{"formula": "HfSiO4", "sg": "I41/amd", "case": "Co on Hf's site, charge -3, spin 1, about C2v symmetry, nucleus: Hf with 8 O at 2.00 to 2.36 Å, 3.4 Å from the atom with the most spin, mean of 2 alike", "xc": "DD-PBE0 on HSE06 geometries", "net spin on the atom (in its Voronoi cell) [electrons]": -0.004}
{"formula": "diamond cubic Si", "case": "nearest-neighbor Zn_Si–Crᵢ pair, charge 0, spin 2, about Cs symmetry, nucleus: Si with 3 Si at 2.34 to 2.38 Å, 1 Zn at 2.43 Å and 1 Cr at 2.70 Å, 2.7 Å from the atom with the most spin", "xc": "DD-PBE0 on HSE06 geometries", "net spin on the atom (in its Voronoi cell) [electrons]": 0.068}
{"formula": "4H-SiC", "case": "nearest-neighbor S_C–V_Si pair, 4H polytype, charge -1, spin 1/2, on the hexagonal site of C and the quasi-cubic site of Si, about C1 symmetry, nucleus: Si with 4 C at 1.84 to 1.89 Å, 1.84 Å from the atom with the most spin", "xc": "r2SCAN on HSE06 geometries", "net spin on the atom (in its Voronoi cell) [electrons]": 0.005}
{"formula": "monoclinic HfO₂", "case": "nearest-neighbor N_O–Liᵢ pair, charge +1, spin 1/2, on the O site with 3 Hf at a mean 2.08 Å, about C1 symmetry, nucleus: Hf with 6 O at 2.07 to 2.23 Å, 1 N at 2.15 Å and 1 Li at 2.46 Å, 2.15 Å from the atom with the most spin", "xc": "PBEsol on HSE06 geometries", "remark": "this charge is never the stable one", "net spin on the atom (in its Voronoi cell) [electrons]": -0.004}
{"formula": "cubic Y₂O₃", "case": "Ca_Y, charge 0, spin 1/2, on the Y site with 6 O at a mean 2.28 Å, about C1 symmetry, nucleus: Y with 6 O at 2.22 to 2.31 Å, 2.3 Å from the atom with the most spin", "xc": "PBEsol on HSE06 geometries", "remark": "a lower, rearranged state exists", "net spin on the atom (in its Voronoi cell) [electrons]": -0.008}
{"formula": "zincblende GaP", "sg": "F-43m", "case": "nearest-neighbor O_P–Si_Ga pair, charge +1, spin 1/2, about Cs symmetry, nucleus: Si with 1 O at 1.64 Å and 3 P at 2.27 to 2.34 Å, part of the defect, 3.9 Å from the atom with the most spin", "xc": "HSE06 hybrid DFT", "remark": "this charge is never the stable one", "net spin on the atom (in its Voronoi cell) [electrons]": 0.020, "net s spin on the atom (in its PAW sphere) [electrons]": 0.001, "net p spin on the atom (in its PAW sphere) [electrons]": 0.007}
{"formula": "monoclinic ZrO₂", "sg": "P2₁/c", "case": "Co_Zr, charge +1, spin 2, about C1 symmetry, nucleus: Co with 6 O at 1.73 to 2.19 Å, part of the defect and with the most spin", "xc": "HSE06 hybrid DFT", "remark": "a lower, rearranged state exists; the ground state is unsure", "net spin on the atom (in its Voronoi cell) [electrons]": 2.630, "net s spin on the atom (in its PAW sphere) [electrons]": 0.016, "net p spin on the atom (in its PAW sphere) [electrons]": 0.019, "net d spin on the atom (in its PAW sphere) [electrons]": 2.563}
{"formula": "rutile SnO2", "sg": "P42/mnm", "case": "F on O's site next to In on Sn's site, charge +1, spin 1/2, about Cs symmetry, nucleus: Sn with 6 O at 2.04 to 2.09 Å, 4.79 Å from the atom with the most spin, mean of 2 alike", "xc": "DD-PBE0 on HSE06 geometries", "net spin on the atom (in its Voronoi cell) [electrons]": 0.000}
{"formula": "zinc-blende GaAs", "sg": "F-43m", "case": "Ga on As's site next to a vacancy of As, charge 0, spin 1/2, about C1 symmetry, nucleus: Ga with 3 As at 2.50 to 2.63 Å and 1 Ga at 2.80 Å, 5.2 Å from the atom with the most spin", "xc": "HSE06 hybrid DFT", "net spin on the atom (in its Voronoi cell) [electrons]": -0.006, "net s spin on the atom (in its PAW sphere) [electrons]": -0.004, "net p spin on the atom (in its PAW sphere) [electrons]": -0.003, "net d spin on the atom (in its PAW sphere) [electrons]": 0.001}
{"formula": "low quartz (SiO₂)", "case": "nearest-neighbor Mg_Si–Sn_Si pair, charge -1, spin 1/2, about C1 symmetry, nucleus: Si with 4 O at 1.61 to 1.62 Å, 5.42 Å from the atom with the most spin", "xc": "r2SCAN on HSE06 geometries", "remark": "HSE06, which gave the structure, may spread the hole too far", "net spin on the atom (in its Voronoi cell) [electrons]": 0.000}
{"formula": "HfZrO₄", "sg": "Pc", "case": "nearest-neighbor Ga_Hf–W_Hf pair, polar orthorhombic phase, Hf and Zr in alternate (001) planes, charge -2, spin 3/2, about C1 symmetry, nucleus: Hf with 7 O at 2.04 to 2.26 Å, 3.43 Å from the atom with the most spin", "xc": "HSE06 hybrid DFT", "net spin on the atom (in its Voronoi cell) [electrons]": 0.007, "net d spin on the atom (in its PAW sphere) [electrons]": 0.005}
{"formula": "wurtzite GaN", "sg": "P63mc", "case": "Mn on Ga's site next to interstitial Be, charge +2, spin 2, about Cs symmetry, nucleus: Mn with 4 N at 1.93 to 2.21 Å, part of the defect and with the most spin", "xc": "DD-PBE0 on HSE06 geometries", "net spin on the atom (in its Voronoi cell) [electrons]": 3.826}
{"formula": "alpha-Al2O3", "sg": "R-3c", "case": "Y on Al's site next to Y on Al's site, charge +1, spin 1/2, about C1 symmetry, nucleus: Y with 8 O at 2.07 to 3.00 Å, part of the defect, 4.12 Å from the atom with the most spin", "xc": "HSE06 hybrid DFT", "net spin on the atom (in its Voronoi cell) [electrons]": 0.010, "net s spin on the atom (in its PAW sphere) [electrons]": 0.001, "net p spin on the atom (in its PAW sphere) [electrons]": 0.018, "net d spin on the atom (in its PAW sphere) [electrons]": 0.010, "net f spin on the atom (in its PAW sphere) [electrons]": 0.004}
{"formula": "wurtzite AlN", "case": "nearest-neighbor Mg_Al–Zr_Al pair, charge -1, spin 1/2, about Cs symmetry, nucleus: Zr with 5 N at 1.99 to 2.73 Å, part of the defect and with the most spin", "xc": "HSE06 hybrid DFT", "net spin on the atom (in its Voronoi cell) [electrons]": 0.619, "net s spin on the atom (in its PAW sphere) [electrons]": 0.040, "net p spin on the atom (in its PAW sphere) [electrons]": -0.002, "net d spin on the atom (in its PAW sphere) [electrons]": 0.428, "net f spin on the atom (in its PAW sphere) [electrons]": 0.001}
{"formula": "cubic In₂O₃", "case": "nearest-neighbor Mo_In–Fᵢ pair, charge +1, spin 1/2, on the In site with 6 O at a mean 2.19 Å, about C1 symmetry, nucleus: F with 1 Mo at 2.07 Å, 2 In at 2.21 to 2.37 Å and 2 O at 2.30 to 2.36 Å, part of the defect, 2.07 Å from the atom with the most spin", "xc": "r2SCAN on HSE06 geometries", "net spin on the atom (in its Voronoi cell) [electrons]": 0.020}
{"formula": "Si₂N₂O", "sg": "Cmc2₁", "case": "nearest-neighbor N_O–N_O pair, charge +1, spin 1/2, about Cs symmetry, nucleus: Si with 4 N at 1.69 to 1.84 Å, 1.84 Å from the atom with the most spin, mean of 2 alike", "xc": "r2SCAN on HSE06 geometries", "net spin on the atom (in its Voronoi cell) [electrons]": 0.004}